When the band of the O-H stretch of OH bonded to Si (one mode per cell) at the reacting site after the step O-H* + SiH3(NiPr2) → O-SiH3* + HNiPr2 on amorphous SiO$_2$ with 4.1 OH/nm² (1.5 nm² surface cell) is calculated with DFT-PBEsol (remark: such values missed their lab check in r2SCAN+rVV10; one small patch, and a learned potential made the glass; the product may have lower forms), the harmonic frequency is 3543 cm^-1.

When the band of the bend of SiH bonded to Cl and two Si (the lower in wavenumber of 2 such; one mode per cell) at the reacting site before the step Cl* + H* → HCl(g) (with both atoms from the first of two neighbouring top atoms that aren't dimerised (SiH-Cl and GeH-H); each site atom also has an outer H) on otherwise H-covered Si(001)-2×1 (2.4 nm² cell) is calculated with DFT-PBEsol, the harmonic frequency is 611 cm^-1.

When C on the O site adjacent to W on the Hf site in monoclinic hafnium oxide (charge -2, at a 4-fold site of O, C1 symmetry, local vibrational mode: the only one) is calculated with HSE06 at r2SCAN's lattice (remark: its lab check passed, but had no case like this; may lie within the host's longitudinal optical band), the harmonic vibrational frequency is 865 cm^-1.

We ran PBEsol at r2SCAN's lattice on P on the C site adjacent to interstitial C in 4H-silicon carbide (4H polytype, charge -1, C1 symmetry, local vibrational mode: the highest of 2, an asymmetric C-C-Si stretch) and found that its harmonic vibrational frequency is 1334 cm^-1.

When the band of the Si-N stretch of NH2 bonded to Si (mixed with the motion of the slab's own bonds; one mode per cell) at the reacting site after the step N-MoF5* + NH3 → N-MoF4(NH2)* + HF (earlier: MoF6 binds at N-H and loses F as HF; one surface proton had also moved) on β-Si$_3$N$_4$(0001) with 6.0 NH$_2$/nm² and 6.0 NH/nm² (1.5 nm² surface cell) is calculated with rev-vdW-DF2 (remark: such values missed their lab check in r2SCAN+rVV10; the product may have lower forms; less sure, as it couples to atoms that were held), the harmonic frequency is 821 cm^-1.

When Hf on the Al site adjacent to interstitial O in alpha-alumina (#167) (charge +1, C1 symmetry, local vibrational mode: the highest of 2, mainly a stretch of O-O) is calculated with DFT (r2SCAN) (remark: its lab check passed, but had no case like this), the harmonic vibrational frequency is 1089 cm^-1, the harmonic wavenumber after ¹⁶O → ¹⁸O isotopic substitution of the defect's oxygen is 1056 cm^-1 and the localized-mode frequency in the harmonic approximation with an O at 1.42 Å from the defect's O labeled as ¹⁸O rather than ¹⁶O is 1066 cm^-1.